First-principles data

[r²SCAN+U] Mo17O24 in No. 148: net spin moment = 0.0 Bohr magnetons per atom
[r²SCAN] AcInO3 in No. 62, neutral point defect V_O, at the O-rich extreme: energy of formation = 5.0 eV
[HSE06] ordered In0.5Al0.5S in No. 15: computed direct gap E_g^dir = 2.32 eV, computed SOC-corrected band gap = 2.25 eV
[r²SCAN] ZnSiAs2 in No. 115: density ρ = 4.71 g cm⁻³, decomposition energy ΔE_d (compound minus competing phases) = 45 meV/atom, E_coh = 3.20 eV per atom; vs measured: ZnSiAs2 (chalcopyrite, I-42d): density = 4.7 g/cm³
[HSE06] Zn8(NH2)3(OH)2F11 in No. 1: computed direct gap E_g^dir = 4.88 eV, density ρ = 3.65 g cm⁻³, decomposition energy ΔE_d (compound minus competing phases) = 22 meV/atom
[r²SCAN+rVV10] Li4Hg29Mn2Se32 in No. 35, point defect H_i (remark: sensitive to the k-mesh): binding energy E_b of one inserted H atom = -0.80 eV
[r²SCAN] LiBS2 in No. 33: density ρ = 2.28 g cm⁻³, decomposition energy ΔE_d (compound minus competing phases) = 24 meV/atom, E_coh = 4.32 eV per atom
[r²SCAN] RhCu3Be4 in P4/mmm: density ρ = 6.94 g cm⁻³, decomposition energy ΔE_d (compound minus competing phases) = 23 meV/atom, E_coh = 4.30 eV per atom, N(E_F) = 0.26 per eV per atom
[r²SCAN] ordered Cs0.25Na0.75Li3GeO4 in No. 87: net spin moment = 0.0 Bohr magnetons per atom
[HSE06] CuHf2V6O18 in No. 2: computed band gap E_g = 2.7 eV
[HSE06+D3] N2O3 in P212121: computed direct gap E_g^dir = 2.93 eV, density ρ = 1.67 g cm⁻³, decomposition energy ΔE_d (compound minus competing phases) = 169 meV/atom; vs measured: N2O3 (solid): density = 1.782 g/cm³ (78 K)
[r²SCAN] Ti4N5 in No. 2: heat of formation = -1.7 eV per atom